DFT results

At the r2SCAN+rVV10 level, one NH3 molecule in a-SiCN:H with 39 at.% H (modeled as Si36N22C28H54) (at rest in the lowest-energy site of one cell, centered 2.51 Å from the nearest atom of the pristine glass, shortest H–H contact 2.26 Å) (remark: the glass is a bond-switching model) shows a net charge of the molecule from Bader analysis of 0.01 e, a longest intramolecular bond length of 1.022 angstrom, a displacement of the most displaced atom of the amorphous host of 0.23 angstrom and a glass strain energy of 0.03 eV. At the r2SCAN+rVV10 level, one HCl molecule in compacted amorphous SiO2 (at the TS, bottleneck of one cell, ring = 11 Si + 11 O, d(bottleneck center–nearest atom) = 1.39 Å in the unperturbed host, guest–host d_min = 2.03 Å for H···O) (remark: the glass is a bond-switching model; for the intact gas, which may also react with the glass) shows a net charge of the molecule from Bader analysis of 0.01 e, a bond distance within the molecule of 1.289 angstrom, a displacement of the most displaced atom of the amorphous host of 1.20 angstrom and a glass strain energy of 2.05 eV. At the r2SCAN+rVV10 level, one N2 molecule in phosphosilicate glass with one P to eight Si (modelled as Si32P4O74) (at one cell's lowest site, centred 2.99 Å from the nearest atom of the undisturbed glass, closest contact N to O 2.92 Å, at rest) (remark: the glass is a bond-switching model) shows a net charge of the molecule from Bader analysis of -0.01 e, a bond distance within the molecule of 1.113 angstrom, a displacement of the most displaced atom of the amorphous host of 0.18 angstrom and a glass strain energy of 0.00 eV. At the r2SCAN+rVV10 level, one NH3 molecule in borophosphosilicate glass with three B and two P to 14 Si (modelled as Si28B6P4O75) (at one cell's lowest site, centred 2.04 Å from the nearest atom of the undisturbed glass, closest contact N to B 1.61 Å, at rest) (remark: the glass is a bond-switching model) shows a net charge of the molecule from Bader analysis of 0.05 e, a longest intramolecular bond length of 1.035 angstrom, a displacement of the most displaced atom of the amorphous host of 0.38 angstrom and a glass strain energy of 1.56 eV. According to r2SCAN+rVV10, one N2 molecule in Al2O3 (amorphous) (at rest in the lowest-energy site of one cell, centered 2.16 Å from the nearest atom of the pristine glass, shortest contact N–O 2.36 Å) (remark: a learned potential made the glass; for the intact gas, which may also react with the glass) has a net charge of the molecule from Bader analysis of -0.08 e, a bond distance within the molecule of 1.112 angstrom, a displacement of the most displaced atom of the amorphous host of 0.28 angstrom and a glass strain energy of 0.35 eV. According to r2SCAN+rVV10, one CO2 molecule in organosilicate glass (SiCOH) with one methyl group to each Si (modelled as Si22C22O33H66) (at one cell's lowest site, centred 2.37 Å from the nearest atom of the undisturbed glass, closest contact O to H 2.54 Å, at rest) (remark: the glass is a bond-switching model) has a net charge of the molecule from Bader analysis of -0.04 e, a longest intramolecular bond length of 1.169 angstrom, a displacement of the most displaced atom of the amorphous host of 0.80 angstrom and a glass strain energy of 0.08 eV. According to r2SCAN+rVV10, one HF molecule in Si44N62H26 model of a-SiN:H with 20% hydrogen content (at one cell's bottleneck, in a ring of 7 Si and 7 N atoms, centred 0.88 Å from the nearest atom of the undisturbed glass, closest contact H to H 1.09 Å, at the transition state) (remark: the glass is a bond-switching model; for the intact gas, which may also react with the glass) has a net charge of the molecule from Bader analysis of -0.17 e, a bond distance within the molecule of 1.013 angstrom, a displacement of the most displaced atom of the amorphous host of 1.24 angstrom and a glass strain energy of 1.70 eV. At the r2SCAN+rVV10 level, one CO2 molecule in hydrogenated amorphous silicon carbonitride (SiCN:H) with 21% H (modelled as Si46N32C26H28) (at one cell's bottleneck, in a ring of 10 Si, 6 C and 4 N atoms, centred 1.66 Å from the nearest atom of the undisturbed glass, closest contact O to H 2.18 Å, at the transition state) (remark: the glass is a bond-switching model; for the intact gas, which may also react with the glass) shows a net charge of the molecule from Bader analysis of -0.05 e, a longest intramolecular bond length of 1.173 angstrom, a displacement of the most displaced atom of the amorphous host of 0.75 angstrom and a glass strain energy of 0.37 eV. According to r2SCAN+rVV10, one CO molecule in H-free amorphous silicon oxycarbide with 9 at.% C (Si42C10O64 model) (at rest in the lowest-energy site of one cell, centered 3.41 Å from the nearest atom of the pristine glass, shortest O–O contact 3.17 Å) (remark: the glass is a bond-switching model; for the intact gas, which may also react with the glass) has a net charge of the molecule from Bader analysis of 0.00 e, a bond distance within the molecule of 1.135 angstrom, a displacement of the most displaced atom of the amorphous host of 0.03 angstrom and a glass strain energy of 0.00 eV. At the r2SCAN+rVV10 level, one H2O molecule in amorphous HfO2 (at one cell's lowest site, centred 2.45 Å from the nearest atom of the undisturbed glass, closest contact H to O 1.56 Å, at rest) (remark: a learned potential made the glass; for the intact gas, which may also react with the glass) shows a net charge of the molecule from Bader analysis of 0.01 e, a longest intramolecular bond length of 1.024 angstrom, a displacement of the most displaced atom of the amorphous host of 0.23 angstrom and a glass strain energy of 0.57 eV. At the r2SCAN+rVV10 level, one NO molecule in a-Si:H supercell of composition H12Si108 (hydrogen atomic fraction 10%) (at rest in the lowest-energy site of one cell, centered 2.53 Å from the nearest atom of the pristine glass, shortest contact N–Si 2.02 Å) (remark: a learned potential made the glass; the search can miss sites where the gas takes an electron or reacts; for the intact gas, which may also react with the glass; the gas is partly an ion, which semilocal DFT favours) shows a net charge of the molecule from Bader analysis of -0.76 e, a fraction of the free-molecule spin retained on the molecule of 0.85, a bond distance within the molecule of 1.223 angstrom, a displacement of the most displaced atom of the amorphous host of 0.14 angstrom and a glass strain energy of 0.15 eV. According to r2SCAN+rVV10, one NH3 molecule in p-OSG (SiCOH) with 2 CH3 per 3 Si (cell composition Si27C18O45H54) (bottleneck of one cell, centre to nearest atom in the undisturbed glass: 1.95 Å, closest contact: H–H 2.35 Å, transition state) (remark: the glass is a bond-switching model; what the saddle joins is unconfirmed; one of the path's saddles is unconfirmed, so the barrier may be too low; a lower path may be missing) has a net charge of the molecule from Bader analysis of 0.01 e, a longest intramolecular bond length of 1.019 angstrom, a displacement of the most displaced atom of the amorphous host of 1.33 angstrom and a glass strain energy of 0.06 eV. According to r2SCAN+rVV10, one H2 molecule in BSG dielectric containing four boron atoms per 15 silicon atoms (represented by Si30B8O72) (at the TS, bottleneck of one cell, ring = 8 Si + 8 O, d(bottleneck center–nearest atom) = 2.09 Å in the unperturbed host, guest–host d_min = 2.41 Å for H···O) (remark: the glass is a bond-switching model) has a net charge of the molecule from Bader analysis of 0.00 e, a bond distance within the molecule of 0.741 angstrom, a displacement of the most displaced atom of the amorphous host of 0.36 angstrom and a glass strain energy of 0.14 eV. At the r2SCAN+rVV10 level, one H2 molecule in non-crystalline SiBCN with 8 atom % H (represented by Si28B24N54C8H10) (at rest in the lowest-energy site of one cell, centered 3.01 Å from the nearest atom of the pristine glass, shortest contact H–N 2.64 Å) (remark: the glass is a bond-switching model; for the intact gas, which may also react with the glass) shows a net charge of the molecule from Bader analysis of -0.01 e, a bond distance within the molecule of 0.751 angstrom, a displacement of the most displaced atom of the amorphous host of 0.03 angstrom and a glass strain energy of 0.00 eV. According to r2SCAN+rVV10, one CO molecule in carbon-doped oxide (SiCOH) with one CH3 for every three Si (amorphous Si30C10O55H30 model) (at the saddle point of the hop through one cell's limiting aperture, centered 0.71 Å from the closest atom of the undeformed glass, nearest contact C–H 2.41 Å) (remark: the glass is a bond-switching model; the gas only turns or shifts at the saddle; a lower path may be missing) has a net charge of the molecule from Bader analysis of -0.01 e, a bond distance within the molecule of 1.135 angstrom, a displacement of the most displaced atom of the amorphous host of 2.50 angstrom and a glass strain energy of 0.50 eV. According to r2SCAN+rVV10, one HCl molecule in amorphous organosilicate dielectric (SiCOH) with a CH2 bridge fraction of 0.25 (model composition Si32C16O48H32) (TS at one cell's bottleneck, 9 Si/3 C/6 O ring, center 0.81 Å from nearest undisplaced glass atom, min. contact H–O 1.61 Å) (remark: the glass is a bond-switching model; the top is approximate, as no saddle converged) has a net charge of the molecule from Bader analysis of -0.02 e, a bond distance within the molecule of 1.314 angstrom, a displacement of the most displaced atom of the amorphous host of 1.98 angstrom and a glass strain energy of 0.75 eV. At the r2SCAN+rVV10 level, one H2 molecule in a-C:H with 36 at.% H (modeled as C96H54) (at one cell's bottleneck, in a ring of 26 C atoms, centred 1.43 Å from the nearest atom of the undisturbed glass, closest contact H to H 1.68 Å, at the transition state) (remark: the glass is a bond-switching model) shows a net charge of the molecule from Bader analysis of -0.02 e, a bond distance within the molecule of 0.740 angstrom, a displacement of the most displaced atom of the amorphous host of 0.48 angstrom and a glass strain energy of 0.15 eV. According to r2SCAN+rVV10, one NH3 molecule in non-crystalline SiOCN with 11 atom % H (represented by Si40O40N18C10H14) (at rest in the lowest-energy site of one cell, centered 2.33 Å from the nearest atom of the pristine glass, shortest contact N–Si 2.01 Å) (remark: the glass is a bond-switching model) has a net charge of the molecule from Bader analysis of 0.06 e, a longest intramolecular bond length of 1.025 angstrom, a displacement of the most displaced atom of the amorphous host of 0.26 angstrom and a glass strain energy of 1.06 eV. According to r2SCAN+rVV10, one H2 molecule in Ga2O3 (amorphous) (at rest in the lowest-energy site of one cell, centered 2.44 Å from the nearest atom of the pristine glass, shortest contact H–O 2.29 Å) (remark: a learned potential made the glass; for the intact gas, which may also react with the glass) has a net charge of the molecule from Bader analysis of 0.00 e, a bond distance within the molecule of 0.748 angstrom, a displacement of the most displaced atom of the amorphous host of 0.19 angstrom and a glass strain energy of 0.04 eV. According to r2SCAN+rVV10, one CO molecule in hydrogenated amorphous silicon carbide (SiC:H) with 42% H (modelled as Si40C44H60) (at one cell's lowest site, centred 2.08 Å from the nearest atom of the undisturbed glass, closest contact C to H 2.01 Å, at rest) (remark: the glass is a bond-switching model; for the intact gas, which may also react with the glass) has a net charge of the molecule from Bader analysis of -0.07 e, a bond distance within the molecule of 1.140 angstrom, a displacement of the most displaced atom of the amorphous host of 0.18 angstrom and a glass strain energy of 0.11 eV. According to r2SCAN+rVV10, one H2 molecule in GeS2 (amorphous) (at rest in the lowest-energy site of one cell, centered 3.29 Å from the nearest atom of the pristine glass, shortest contact H–S 3.15 Å) (remark: a learned potential made the glass) has a net charge of the molecule from Bader analysis of -0.01 e, a bond distance within the molecule of 0.748 angstrom, a displacement of the most displaced atom of the amorphous host of 0.09 angstrom and a glass strain energy of 0.00 eV. At the r2SCAN+rVV10 level, one CO2 molecule in amorphous Si4O5N2 (at one cell's lowest site, centred 2.55 Å from the nearest atom of the undisturbed glass, closest contact C to O 2.62 Å, at rest) (remark: a learned potential made the glass; for the intact gas, which may also react with the glass) shows a net charge of the molecule from Bader analysis of -0.04 e, a longest intramolecular bond length of 1.167 angstrom, a displacement of the most displaced atom of the amorphous host of 0.08 angstrom and a glass strain energy of 0.08 eV. According to r2SCAN+rVV10, one CH4 molecule in a-SiO2 (1 OH per 6 Si, Si36O75H6 supercell) (at rest in the lowest-energy site of one cell, centered 3.3 Å from the nearest atom of the pristine glass, shortest contact H–O 2.73 Å) (remark: the glass is a bond-switching model) has a net charge of the molecule from Bader analysis of 0.01 e, a longest intramolecular bond length of 1.095 angstrom, a displacement of the most displaced atom of the amorphous host of 0.05 angstrom and a glass strain energy of 0.01 eV. According to r2SCAN+rVV10, one HCl molecule in a-BN with sp² hybridization (at rest in the lowest-energy site of one cell, centered 2.97 Å from the nearest atom of the pristine glass, shortest contact H–N 2.17 Å) (remark: the glass is a bond-switching model; for the intact gas, which may also react with the glass) has a net charge of the molecule from Bader analysis of -0.02 e, a bond distance within the molecule of 1.300 angstrom, a displacement of the most displaced atom of the amorphous host of 0.14 angstrom and a glass strain energy of 0.05 eV.